TlCu$_4$S$_3$(001) surface (P4/mmm, tetragonal) by r2SCAN -> work function 3.62 eV
B2 TiOs (Pm-3m), (210) surface by r2SCAN -> work function 4.08 eV
Ti$_2$CoNi(331) surface (Fm$\bar{3}$m, cubic) by r2SCAN -> work function 3.82 eV
NbMoO$_4$(010) surface (Cmmm, orthorhombic) by r2SCAN -> work function 4.48 eV
Ca$_8$Y(411) surface (I4/mmm, tetragonal) by r2SCAN -> work function 2.90 eV
BaPt2S3 (P41212), (103) surface by r2SCAN -> work function 4.61 eV
Ni$_7$AlAs$_2$(103) surface (I4/mmm, tetragonal), spin-restricted by r2SCAN -> work function 4.53 eV
AgAu$_7$Al$_2$(118) surface (I4/mmm, tetragonal) by r2SCAN -> work function 4.75 eV
Pt6Si5 (P21/m), (10-1) surface by r2SCAN -> work function 4.84 eV
LiPtAl$_2$(221) surface (Fm$\bar{3}$m, cubic) by r2SCAN -> work function 3.78 eV
Ti$_4$NiBi$_2$(110) surface (I4/mcm, tetragonal) by r2SCAN -> work function 4.68 eV
CuHgTe$_2$(103) surface (I$\bar{4}$2d, tetragonal) by r2SCAN -> work function 5.14 eV